Calculated properties

borophosphosilicate glass with three B and two P to 14 Si (modelled as Si28B6P4O75), reaction P=O + HCl → P(Cl)-OH of one molecule with one P=O bond, at one 1.45 Å bond picked as typical, with the attacked P bonded to O at 1.45, O at 1.56, O at 1.56 and O at 1.58 Å, and the double bond's O to 1 P, in the product by r2SCAN+rVV10 (remark: the glass is a bond-switching model) -> interatomic distance of the attacked P from the double-bond O 1.58 angstrom, P–Cl distance (attacked atom to the molecule's Cl) 2.19 angstrom, r(Cl_mol···H_transferred) 3.51 angstrom, O–H distance for the double-bonded O and the transferred H 0.97 angstrom